crystal, space group, case, theory, remark, result
Ba4P2S, I41/amd, "nitrogen substitutional on phosphorus (NP), substituted fraction x = 1/8", r²SCAN, -, "a 9.456 angstrom; unit-cell parameter c 12.75 angstrom; doped-site bond distance d_avg, averaged over the 6 nearest neighbours 2.876 angstrom; lattice volume change on a per-atom basis -4.142 %"
Pb8Te (001), I4/mmm, 10.0-Å-thick slab, optPBE-vdW, -, work function Φ 4.0 eV
Ge4Se7O, P1, -, HSE06, -, formation energy per atom -0.4 eV atom⁻¹
NbCuTe2, P21/m, "(001) surface, 13.8 Å film", HISS, -, "near-Fermi-level density of states (DOS, window half-width ≈ 0.2 eV) 0.177 states/eV per atom"
WAs, I41md, "(110) surface, 3.5 Å film", GGA-PBEsol, -, theoretical band gap 0.0 eV
AgPd3Ti2 (110), P4/mmm, 8.0-Å-thick slab, r²SCAN, -, work function Φ 4.3 eV
ZrHf2S4Se2, P1, "scandium substitutional on zirconium (ScZr), substituted fraction x = 1/4", LDA, doubtful: it includes the strain energy of another functional's geometry, substitution energy E_sub -0.1 eV
FeCo5Al4, P4/mmm, "(110) surface, 6.0 Å film", r²SCAN, doubtful, E_surf 2.4 J/m^2
VWFe2, P4/mmm, "(110) surface, 5.8 Å film", GGA-PBEsol, -, theoretical band gap 0.0 eV
Cu11NiPt4, Fmmm, "neutral platinum-on-copper antisite (PtCu) (site 5 of 5), calculated in a cell of 32 atoms", HSE12s, -, "near-Fermi-level density of states (DOS, window half-width ≈ 0.4 eV) 0.319 states/eV per atom"
ordered In0.2Ga0.2Al0.6Sb (11-20), R3m, 4.4-Å-thick slab, HSE06, -, ⟨dNN⟩ 2.632 angstrom; slab thickness between the outermost nuclei 3.107 angstrom; min. internuclear distance 2.609 angstrom
Au3Rb2CsAs2, R-3m, "neutral cesium-on-rubidium antisite (CsRb), supercell size: 32 atoms, reference: pure elements", MACE-MPA-0 (machine-learned potential), -, ΔEf 0.0 eV